r2SCAN+rVV10 gives CuMgP(10-10) (P6_3mc, no. 186) (10.2 Å film) a work function of 4.26 eV.
HSE06 gives the Sc_Al defect (site 2 of 2) in Al2N8Sn3Zn3 (P-4, no. 81) (1 in 4) a calculated widest gap near the Fermi level of 1.950 eV and a calculated gap between filled and empty levels of 1.950 eV.
MACE-MPA-0 (machine-learned potential) gives PdPt2Zn3Zr3(10-10) (P-62m, no. 189) (12.4 Å film) a surface energy of 1.78 J/m².
PBEsol predicts that In substituting for Sr (8-fold site) in Sr2GeO4 (P21/c) (1 in 8) (remark: doubtful) has a net spin moment of the cell of 0.321 μB and a largest spin moment on one atom of 0.076 μB.
PBEsol predicts that AgCa6Ga5(010) (Cmmm, no. 65) (15.3 Å film) (remark: doubtful: the cells may differ in a second way, such as a distortion that only some of them made, so their differences needn't come from the stated change) has a density of states within about 0.2 eV of the Fermi level of 0.502 states/eV per atom.
HSE06 predicts that the neutral V_Nb defect in B2FeNb2 (P4/mbm, no. 127) (30-atom cell) has a density of states within about 0.4 eV of the Fermi level of 0.277 states/eV per atom, a spin polarisation near the Fermi level of 6.73 %, a net spin moment of the cell of 13.96 μB and a largest spin moment on one atom of 2.883 μB.
MACE-MPA-0 (machine-learned potential) gives Al3Nb2Ru6Ti (Immm, no. 71) (remark: without LO-TO splitting) a highest zone-center phonon of 334 cm⁻¹.
PBEsol gives Ga2OY4(100) (I4/mmm, no. 139) (9.0 Å film) a density of states within about 0.2 eV of the Fermi level of 0.747 states/eV per atom.
PBEsol gives NaZrS2 (R-3m) a density of states within about 0.2 eV of the Fermi level of 0.390 states/eV per atom and a mean Fermi velocity of 5.184 10⁵ m/s.
PBEsol gives AgCu3NiRh (I4/mmm, no. 139) a density of states within about 0.4 eV of the Fermi level of 1.110 states/eV per atom, a spin polarisation near the Fermi level of -18.47 %, a largest spin moment on one atom of 0.377 μB and an energy of mixing from Rh2AgCu3 and Ni2AgCu3 in the P4/mmm structure of 4.820 meV/atom.
PBEsol gives a neutral Ru-on-Ga antisite in RuGa (P4/mmm) (under -1.5% of biaxial strain in the (001) plane, 32-atom cell, Ga-rich) a formation energy of 2.36 eV.
PBEsol gives the Ag_Mo defect in MoP2 (molybdenum diphosphide) (Cmc2_1, no. 36) (8.33% Ag) a density of states within about 0.4 eV of the Fermi level of 0.228 states/eV per atom.
r2SCAN gives the (010) surface of La3RuTe (C2/m) (6.5 Å film) a density of states within about 0.2 eV of the Fermi level of 0.900 states/eV per atom.
LDA predicts that the (110) surface of MgScZr (I4mm) (11.3 Å film) (remark: doubtful: it includes the strain energy of another functional's geometry) has a surface energy of 1.57 J/m².
PBEsol gives In2Ga5GeP2Sb6 (Cm) (middle pair) a density of states within about 0.4 eV of the Fermi level of 0.095 states/eV per atom and an interaction energy of the pair (negative for attraction) of -0.236 eV.
PBEsol gives AsBaTl (P3m1, no. 156) an elastic Debye temperature of 159.2 K.
r2SCAN predicts that the Cd_Hf defect in rock-salt hafnium nitride (Fm-3m, no. 225) (12.5% Cd) has a lattice constant a of 4.554 Å, a mean distance from the doped site to its 6 nearest neighbours of 2.345 Å and a change in volume per atom of 1.915 %.
HSE06 gives a (100)-oriented film of Hf3Si (about 11 Å thick, with Zr for the outermost Hf) a calculated band gap of 0.00 eV.
PBEsol predicts that a (11-20) film of CuO2Br (about 9 Å thick (on the ordered crystal's own axes)) has a lattice constant a of 5.453 Å, a lattice constant b of 6.117 Å, a mean distance to the nearest neighbour of 1.942 Å and a height between the outermost atoms of 7.968 Å.
Experiment gives Al2O3 (corundum (α), R-3c) a formation enthalpy of -399.09 kcal/mol (298 K). SevenNet-0 (machine-learned potential) predicts that Al2O3 (P21/c) has a formation energy of -2.97 eV per atom.
HSE06 gives Cu2Mg(10-10) (P6_3/mmc, no. 194) (4.3 Å film) (remark: doubtful) a density of states within about 0.2 eV of the Fermi level of 0.299 states/eV per atom.
HSE06 gives Ba2GeLa2Si3 (Cm, no. 8) a volume of 29.3 Å³ per atom.
r2SCAN predicts that RuPd3Si4 (Pm) has a volume of 14.3 Å³ per atom.
r2SCAN gives Ca4MgS2Te3 (Imm2, no. 44) (remark: doubtful: the cell and its end members may not have kept one structure) an energy of mixing from Ca4MgS5 and Ca4MgTe5 in the Immm structure of 60.83 meV/atom.
HISS predicts that the (11-20) surface of In4P2AsSb (P3m1) (6.4 Å film) has an electron affinity of 4.05 eV.
PBEsol gives the Ga_B defect in B2Fe3Zr (P6/mmm, no. 191) (1 in 12) a density of states within about 0.4 eV of the Fermi level of 0.848 states/eV per atom, a spin polarisation near the Fermi level of -40.06 %, a net spin moment of the cell of 15.55 μB and a largest spin moment on one atom of 1.033 μB.
LDA gives Al3GaTe10 (Cm, no. 8) (remark: doubtful: it includes the strain energy of another functional's geometry) a formation energy of -0.26 eV per atom.
vdW-DF-C09 predicts that Sc6MoO12 (R-3) has a calculated widest gap near the Fermi level of 2.562 eV and a calculated gap between filled and empty levels of 2.562 eV.
r2SCAN gives AuPd2 (C2/c, no. 15) a density of states within about 0.2 eV of the Fermi level of 1.658 states/eV per atom.
HSE06 gives Pd2ScZn3 (P6/mmm, no. 191) a density of states within about 0.4 eV of the Fermi level of 0.453 states/eV per atom.
r2SCAN+D4 predicts that Cu2In(001) (Cmcm, no. 63) (4.3 Å film) has a calculated band gap of 0.00 eV.
PET-MAD-S 1.6 (machine-learned potential) gives a substitutional vanadium impurity at the hafnium site in CrHfSi (Pnma, no. 62) (1 in 8) a substitution energy of 0.83 eV.